Relaxed structures from a DFT study of Nb at the coincidence interface of Rh(111) with O-terminated α-quartz SiO2(0001)

They can include metastable forms and reference structures, such as a clean host or a free molecule. Learned potentials proposed many of the starting structures, and made any amorphous part.

A slab (NbO48Rh91Si20, net moment 3.9 μB), relaxed in r2SCAN with the first 25 atoms held:
160
Lattice="9.4058 2.3273 0 -6.7184 6.982 0 0 0 39.36" pbc="T T F"
Si 6.759 2.801 15.211
Si -1.368 5.138 15.159
Si 3.538 5.823 15.162
Si 2.086 1.313 15.308
O 3.373 4.377 15.846
O -1.417 3.805 16.044
O 6.399 4.162 15.973
O -1.533 6.417 16.189
O -4.511 6.906 16.183
O 1.36 2.375 16.344
O -0.164 8.589 16.314
O 3.611 6.901 16.414
Rh -2.983 6.443 17.659
Rh 3.714 4.147 17.835
Rh -0.254 1.803 17.93
Rh 5.121 1.808 17.916
Rh 1.062 4.144 17.946
Rh 6.403 4.155 17.924
Rh -0.327 6.392 17.92
Rh 5.032 6.444 17.935
Rh -5.687 6.505 17.917
Rh 1.053 8.769 17.938
Rh 2.431 1.874 18.037
Rh -1.655 4.065 17.965
Rh 2.333 6.461 17.959
O -1.011 1.526 6.527
O 3.762 2.565 6.521
O -4.14 4.887 6.538
O 0.379 6.109 6.5
O 3.198 3.738 7.466
O -4.698 6.038 7.512
O -0.065 7.27 7.526
O -1.519 2.647 7.564
Si 0.859 6.036 8.043
Si -0.592 1.416 8.087
Si 4.126 2.559 8.098
Si -3.799 4.825 8.118
O 2.37 6.275 8.489
O 0.896 1.685 8.584
O 5.584 2.908 8.636
O -2.351 5.137 8.698
O 3.456 1.509 9.121
O 8.156 2.642 9.066
O 0.231 5.002 9.106
O 4.899 6.102 9.116
Si 1.969 1.363 9.741
Si 6.69 2.545 9.748
Si 3.395 5.959 9.69
Si -1.218 4.814 9.792
O 3.217 4.477 10.314
O -4.936 6.85 10.318
O -0.269 8.048 10.334
O -1.294 3.297 10.352
O 3.127 7.009 10.891
O 1.785 2.4 10.974
O 6.607 3.58 10.986
O -1.404 5.821 11.044
Si -5.677 6.041 11.51
Si -2.097 2.579 11.568
Si 2.478 3.736 11.559
Si -0.883 7.244 11.599
O -3.242 3.576 12.083
O 1.358 4.684 12.22
O 2.532 9.226 12.166
O -2.122 8.007 12.302
O 3.555 3.38 12.707
O -4.617 5.713 12.671
O 0.304 7.035 12.677
O -1.086 2.245 12.791
Si -3.703 4.544 13.283
Si -0.312 0.956 13.398
Si 4.353 2.174 13.425
Si 1.047 5.782 13.367
O 5.796 2.666 13.923
O 1.147 1.294 13.987
O -2.454 5.268 13.988
O 2.384 6.27 14.119
O 4.921 5.984 14.359
O 0.096 5.159 14.494
O 8.267 2.673 14.641
O 3.553 1.64 14.726
Rh 5.074 3.373 20.044
Rh 7.77 3.383 20.048
Rh 1.03 5.691 20.043
Rh 1.055 1.027 20.119
Rh 3.757 1.041 20.056
Rh -3.015 3.374 20.057
Rh -0.313 3.373 20.117
Rh 2.403 3.378 20.125
Rh -4.314 5.702 20.07
Rh -1.672 5.696 20.06
Rh 3.726 5.689 20.123
Rh -0.296 8.009 20.129
Rh 2.403 8.038 20.06
Rh -1.641 2.572 22.276
Rh 1.044 2.581 22.292
Rh 3.736 2.571 22.265
Rh 6.425 2.576 22.286
Rh 9.104 2.572 22.259
Rh -2.988 4.916 22.251
Rh -0.308 4.901 22.289
Rh 2.39 4.91 22.286
Rh 5.079 4.901 22.264
Rh -4.329 7.227 22.267
Rh -1.629 7.23 22.293
Rh 1.042 7.225 22.277
Rh 3.732 7.229 22.296
Rh -0.302 1.799 24.473
Rh 2.397 1.797 24.472
Rh 5.078 1.795 24.481
Rh -1.653 4.131 24.472
Rh 1.04 4.13 24.472
Rh 3.735 4.124 24.462
Rh 6.418 4.129 24.468
Rh -5.672 6.452 24.475
Rh -2.986 6.452 24.471
Rh -0.301 6.456 24.485
Rh 2.391 6.462 24.478
Rh 5.077 6.455 24.473
Rh 1.043 8.784 24.482
Rh 1.06 1.042 26.641
Rh 5.057 3.364 26.648
Rh 3.74 1.027 26.681
Rh -2.986 3.347 26.669
Rh -0.301 3.34 26.684
Rh 2.383 3.363 26.664
Rh 7.764 3.354 26.682
Rh -4.332 5.683 26.687
Rh -1.632 5.677 26.689
Rh 1.044 5.668 26.651
Rh 3.729 5.69 26.687
Rh -0.29 8.014 26.704
Rh 2.394 8.019 26.68
Rh 2.391 4.905 28.843
Rh 5.074 4.901 28.848
Rh -1.642 2.583 28.872
Rh 1.057 2.577 28.853
Rh 3.737 2.572 28.857
Rh 6.432 2.575 28.899
Rh 9.097 2.576 28.891
Rh -2.983 4.912 28.867
Rh -0.292 4.912 28.866
Rh -4.322 7.238 28.859
Rh -1.638 7.235 28.866
Rh 1.048 7.249 28.897
Rh 3.73 7.239 28.87
Rh -0.303 1.804 31.029
Rh 2.34 1.803 31.019
Rh -1.655 4.1 31.031
Rh 3.742 4.115 31.012
Rh 1.064 4.153 31.012
Rh 6.44 4.156 31.032
Rh -5.685 6.434 31.035
Rh -3.009 6.427 31.05
Rh 2.401 6.45 31.026
Rh 5.057 6.479 31.025
Nb 1.036 8.791 31.04
Rh 5.065 1.878 31.065
Rh -0.259 6.429 31.07
Rh -1.645 7.262 32.947

A slab (NbO48Rh91Si20), relaxed in r2SCAN with the first 25 atoms held:
160
Lattice="9.4058 2.3273 0 -6.7184 6.982 0 0 0 39.36" pbc="T T F"
Si 6.759 2.801 15.211
Si -1.368 5.138 15.159
Si 3.538 5.823 15.162
Si 2.086 1.313 15.308
O 3.373 4.377 15.846
O -1.417 3.805 16.044
O 6.399 4.162 15.973
O -1.533 6.417 16.189
O -4.511 6.906 16.183
O 1.36 2.375 16.344
O -0.164 8.589 16.314
O 3.611 6.901 16.414
Rh -2.983 6.443 17.659
Rh 3.714 4.147 17.835
Rh -0.254 1.803 17.93
Rh 5.121 1.808 17.916
Rh 1.062 4.144 17.946
Rh 6.403 4.155 17.924
Rh -0.327 6.392 17.92
Rh 5.032 6.444 17.935
Rh -5.687 6.505 17.917
Rh 1.053 8.769 17.938
Rh 2.431 1.874 18.037
Rh -1.655 4.065 17.965
Rh 2.333 6.461 17.959
O -1.008 1.523 6.525
O 3.761 2.567 6.521
O -4.145 4.894 6.54
O 0.379 6.109 6.5
O 3.198 3.739 7.468
O -4.7 6.043 7.517
O -0.066 7.27 7.525
O -1.517 2.645 7.561
Si 0.858 6.036 8.043
Si -0.591 1.414 8.086
Si 4.126 2.56 8.098
Si -3.801 4.828 8.12
O 2.368 6.277 8.49
O 0.897 1.686 8.586
O 5.584 2.909 8.636
O -2.351 5.137 8.697
O 3.456 1.51 9.122
O 8.156 2.642 9.066
O 0.23 5.002 9.105
O 4.897 6.104 9.116
Si 1.97 1.363 9.742
Si 6.691 2.545 9.748
Si 3.394 5.96 9.691
Si -1.219 4.814 9.792
O 3.217 4.479 10.316
O -4.934 6.851 10.319
O -0.269 8.048 10.334
O -1.294 3.297 10.352
O 3.126 7.01 10.892
O 1.786 2.401 10.975
O 6.607 3.58 10.987
O -1.405 5.822 11.043
Si -5.677 6.042 11.511
Si -2.098 2.58 11.568
Si 2.478 3.737 11.56
Si -0.883 7.244 11.599
O -3.243 3.577 12.082
O 1.358 4.684 12.221
O 2.532 9.228 12.166
O -2.122 8.008 12.301
O 3.555 3.381 12.708
O -4.618 5.713 12.672
O 0.302 7.035 12.677
O -1.087 2.246 12.791
Si -3.703 4.544 13.283
Si -0.312 0.957 13.398
Si 4.353 2.175 13.425
Si 1.047 5.783 13.367
O 5.796 2.666 13.923
O 1.147 1.296 13.987
O -2.453 5.268 13.987
O 2.384 6.27 14.119
O 4.922 5.984 14.359
O 0.096 5.16 14.495
O 8.267 2.674 14.641
O 3.553 1.639 14.726
Rh 5.075 3.373 20.045
Rh 7.771 3.383 20.048
Rh 1.03 5.69 20.043
Rh 1.056 1.028 20.12
Rh 3.758 1.041 20.054
Rh -3.015 3.374 20.057
Rh -0.313 3.373 20.118
Rh 2.404 3.379 20.122
Rh -4.315 5.702 20.071
Rh -1.673 5.696 20.059
Rh 3.727 5.69 20.124
Rh -0.295 8.008 20.127
Rh 2.404 8.038 20.058
Rh -1.638 2.572 22.279
Rh 1.046 2.578 22.292
Rh 3.737 2.572 22.259
Rh 6.426 2.576 22.284
Rh 9.105 2.571 22.26
Rh -2.987 4.916 22.253
Rh -0.308 4.899 22.291
Rh 2.387 4.91 22.283
Rh 5.078 4.901 22.267
Rh -4.328 7.228 22.269
Rh -1.629 7.231 22.295
Rh 1.042 7.225 22.275
Rh 3.733 7.228 22.297
Rh -0.297 1.801 24.483
Rh 2.399 1.797 24.477
Rh 5.077 1.799 24.479
Rh -1.649 4.132 24.472
Rh 1.048 4.131 24.479
Rh 3.737 4.122 24.465
Rh 6.417 4.132 24.47
Rh -5.672 6.452 24.475
Rh -2.986 6.453 24.471
Rh -0.298 6.454 24.484
Rh 2.392 6.457 24.475
Rh 5.077 6.454 24.473
Rh 1.043 8.784 24.475
Rh 1.041 1.034 26.667
Rh 3.733 1.026 26.677
Rh -2.984 3.343 26.661
Rh -0.297 3.347 26.679
Rh 2.379 3.366 26.666
Rh 5.072 3.352 26.676
Rh 7.77 3.355 26.67
Rh -4.328 5.678 26.683
Rh -1.635 5.678 26.682
Rh 1.047 5.688 26.679
Rh 3.736 5.681 26.688
Rh -0.293 8.013 26.695
Rh 2.403 8.016 26.667
Rh 3.724 2.57 28.843
Rh -2.972 4.901 28.843
Rh -4.323 7.238 28.846
Rh 1.047 7.246 28.848
Rh -1.643 2.584 28.869
Rh 1.054 2.578 28.868
Rh 6.423 2.577 28.853
Rh 9.107 2.578 28.863
Rh -0.303 4.907 28.851
Rh 2.387 4.91 28.857
Rh 5.08 4.899 28.859
Rh -1.641 7.234 28.867
Rh 3.74 7.236 28.863
Rh -0.296 1.802 31.013
Rh 2.374 1.801 31.027
Rh -1.633 4.12 31.029
Rh 1.058 4.115 31.02
Rh 3.717 4.141 31.017
Rh 6.431 4.149 31.022
Rh 5.074 6.436 31.018
Rh -5.693 6.456 31.02
Rh 2.409 6.467 31.018
Rh 1.053 8.801 31.029
Rh 5.072 1.912 31.095
Rh -3.078 6.399 31.095
Rh -0.199 6.408 31.098
Nb -1.642 7.232 32.716
